First-principles data

Crystal; Space group; Case; Method; Result
InGeTe2; R-3m; -1.5% biaxial strain in the (0001) plane; PBEsol; "ρ_0λ within the basal plane 15.60 10⁻¹⁶ Ω m²; ρλ figure of merit for c-axis transport 15.79 10⁻¹⁶ Ω m²; average in-plane normal stress (+ tensile, − compressive) -0.952 GPa"
Zr4AlGa; I422; -; PBEsol; "ρ_0λ within the basal plane 17.32 10⁻¹⁶ Ω m²; ρλ figure of merit for c-axis transport 10.10 10⁻¹⁶ Ω m²; polycrystalline Poisson's ratio ν (Hill average) 0.307; speed of sound (longitudinal, polycrystalline) 5.233 km/s; transverse sound velocity v_t of the polycrystalline aggregate 2.759 km/s; elastic Debye temperature θ_D 338.3 K"
intermetallic Zr3Au; P4/mmm; -; WC; "ρ_0λ within the basal plane 16.53 10⁻¹⁶ Ω m²; ρλ figure of merit for c-axis transport 26.11 10⁻¹⁶ Ω m²"
ordered ScSe0.5Te0.5; R3m; -; optPBE-vdW; "ρ_0λ within the basal plane 22.48 10⁻¹⁶ Ω m²; ρλ figure of merit for c-axis transport 33.85 10⁻¹⁶ Ω m²"
BaSrAuZn; R3m; -; r2SCAN; "ρ_0λ within the basal plane 16.52 10⁻¹⁶ Ω m²; ρλ figure of merit for c-axis transport 23.20 10⁻¹⁶ Ω m²"
Ir; -; -2.25% axial strain along [111] at fixed cross-section; r2SCAN; "ρ_0λ within the basal plane 3.640 10⁻¹⁶ Ω m²; ρλ figure of merit for c-axis transport 3.800 10⁻¹⁶ Ω m²; strain energy per atom 17.28 meV/atom; uniaxial tensile stress (negative in compression) -18.11 GPa"
Mo; -; -0.8% equibiaxial strain in (111); PBEsol; "ρ_0λ within the basal plane 5.758 10⁻¹⁶ Ω m²; ρλ figure of merit for c-axis transport 5.825 10⁻¹⁶ Ω m²; strain energy per atom 2.807 meV/atom; average in-plane normal stress (+ tensile, − compressive) -3.450 GPa"
Pt; R-3m; -; PBEsol; "ρ_0λ within the basal plane 3.808 10⁻¹⁶ Ω m²; ρλ figure of merit for c-axis transport 5.812 10⁻¹⁶ Ω m²"
ordered IrGa0.5Al0.5; P4/mmm; -; r2SCAN; "ρ_0λ within the basal plane 19.49 10⁻¹⁶ Ω m²; ρλ figure of merit for c-axis transport 22.08 10⁻¹⁶ Ω m²"
vanadium copper carbide (V2CuC); R3m; constrained to the V2RhC lattice; r2SCAN; "ρ_0λ within the basal plane 8.281 10⁻¹⁶ Ω m²; ρλ figure of merit for c-axis transport 9.348 10⁻¹⁶ Ω m²"
intermetallic TiNiAl2; P4/mmm; -; PBEsol; "ρ_0λ within the basal plane 11.62 10⁻¹⁶ Ω m²; ρλ figure of merit for c-axis transport 13.75 10⁻¹⁶ Ω m²"
MgTa2Sn; P4/mmm; -; r2SCAN; "ρ_0λ within the basal plane 20.47 10⁻¹⁶ Ω m²; ρλ figure of merit for c-axis transport 12.75 10⁻¹⁶ Ω m²"
intermetallic AlHfPd2; P4/mmm; constrained to the MgHfPd2 lattice; PBEsol; "ρ_0λ within the basal plane 8.749 10⁻¹⁶ Ω m²; ρλ figure of merit for c-axis transport 8.927 10⁻¹⁶ Ω m²"
yttrium iridium cobalt silicide (YIrCoSi2); I-4m2; -; PBEsol; "ρ_0λ within the basal plane 19.35 10⁻¹⁶ Ω m²; ρλ figure of merit for c-axis transport 10.93 10⁻¹⁶ Ω m²; polycrystalline Poisson's ratio ν (Hill average) 0.250; speed of sound (longitudinal, polycrystalline) 6.011 km/s; transverse sound velocity v_t of the polycrystalline aggregate 3.469 km/s; elastic Debye temperature θ_D 462.3 K"
hcp Cu; P63/mmc; -; PBEsol; "ρ_0λ within the basal plane 6.505 10⁻¹⁶ Ω m²; ρλ figure of merit for c-axis transport 6.637 10⁻¹⁶ Ω m²"
intermetallic MgAuZn2; I4/mmm; constrained to the MgPdZn2 lattice; PBEsol; "ρ_0λ within the basal plane 9.020 10⁻¹⁶ Ω m²; ρλ figure of merit for c-axis transport 8.599 10⁻¹⁶ Ω m²"
intermetallic SrCa2Ga; P4mm; -; r2SCAN; "ρ_0λ within the basal plane 21.11 10⁻¹⁶ Ω m²; ρλ figure of merit for c-axis transport 16.33 10⁻¹⁶ Ω m²"
body-centered tetragonal In; -; -; PBEsol; "ρ_0λ within the basal plane 7.354 10⁻¹⁶ Ω m²; ρλ figure of merit for c-axis transport 7.217 10⁻¹⁶ Ω m²"
intermetallic TiAu2Zn; I4/mmm; constrained to the TiPd2Zn lattice; r2SCAN; "ρ_0λ within the basal plane 12.16 10⁻¹⁶ Ω m²; ρλ figure of merit for c-axis transport 13.09 10⁻¹⁶ Ω m²"
Au; -; +1.5% axial strain in the [111] direction; MS0; "ρ_0λ within the basal plane 8.196 10⁻¹⁶ Ω m²; ρλ figure of merit for c-axis transport 8.438 10⁻¹⁶ Ω m²; uniaxial tensile stress (negative in compression) 1.243 GPa"
fluorite-type NiSi2; -; +2% equibiaxial strain in (001); r2SCAN; "ρ_0λ within the basal plane 13.17 10⁻¹⁶ Ω m²; ρλ figure of merit for c-axis transport 15.37 10⁻¹⁶ Ω m²; strain energy per atom 5.416 meV/atom; average in-plane normal stress (+ tensile, − compressive) 3.245 GPa"
intermetallic Cu3In; I4/mmm; -; r2SCAN; "ρ_0λ within the basal plane 7.542 10⁻¹⁶ Ω m²; ρλ figure of merit for c-axis transport 7.593 10⁻¹⁶ Ω m²"
Sc2SbTe; P-6m2; constrained to the Sc2SbSe lattice; PBEsol; "ρ_0λ within the basal plane 19.78 10⁻¹⁶ Ω m²; ρλ figure of merit for c-axis transport 17.46 10⁻¹⁶ Ω m²"
intermetallic MoPt; P-6m2; -; optB88-vdW; "ρ_0λ within the basal plane 6.314 10⁻¹⁶ Ω m²; ρλ figure of merit for c-axis transport 6.393 10⁻¹⁶ Ω m²"